crystal & symmetry & system & functional & remark & result \\
\hline
gaseous bis(hexafluoroacetylacetonato)palladium (Pd(hfac)2) & - & F atom (bonded to C; one of 12 alike), isolated gas-phase molecule & r2SCAN+rVV10 & - & F–C bond length 1.34 Å \\
gas-phase dissociative ionization e⁻ + SnCl2(OMe) → SnCl2 + OCH3⁺ (rearranged) + 2 e⁻ & - & - & B2GP-PLYP-D3(BJ)//ωB97X-D3(BJ) & not checked against measurements & thermochemical threshold at 0 K 8.45 eV \\
a-Si3N4 with 4.3 NH2/nm² and 4.3 NH/nm² & - & inhibitor layer of butyltrihydroxysilane (bound by Si(nBu)(OH)3 + NH2* → SiC4H11O3* + NH3), A = 1.16 nm², θ = 0.9 molecules nm⁻² & r2SCAN+rVV10 & one patch of a glass that a learned potential made; the slab has a lower form & HOMO level of the slab relative to vacuum -5.06 eV; slab CBM vs. vacuum -1.01 eV \\
moly disilicide & I4/mmm & suspended (110)-oriented film, 1.81 nm in thickness,, 8-atomic-layer slab, ordered F adsorption on the top side at a coverage of 5.6 × 10¹⁴ atoms/cm², conduction along [1-1-1] at 300 K & r²SCAN & not checked against measurements & ballistic Landauer conductance per width 5.49 G₀/nm; area-specific ballistic conductance G_bal/A 0.235 ×10¹⁵ S/m²; ballistic conductance per unit area normalised by its bulk value 1.74; conductivity relative to bulk at the same constant relaxation time 0.973; ballistic conductance relative to the clean film along the same crystal direction 0.858 \\